Calculated properties

With HSE06+D3, we obtain for ZrTeSe4 (C2/m) (-1.5% biaxial strain in the (100) plane) a computed smallest valence-to-conduction band gap at the same k-point of 1.050 eV, a hole effective mass mh* harmonically averaged over directions of 0.220 m₀, a strain energy per atom of 4.852 meV atom⁻¹ and a direction-averaged in-plane stress σip (positive for tension) of -1.905 GPa.
Calculations on double perovskite La2NaO6Ta with M06-HF yield a computed smallest valence-to-conduction band gap at the same k-point of 12.86 eV.
With HSE06+D3, we obtain for SSb3ScSe4Te (Pm) (3 GPa) a computed smallest valence-to-conduction band gap at the same k-point of 0.815 eV.
Calculations on Be2Mg3Se2Te3 (R3m) (on the lattice of Be2Cd3Se2Te3) with HSE06 hybrid DFT yield a computed smallest valence-to-conduction band gap at the same k-point of 2.168 eV.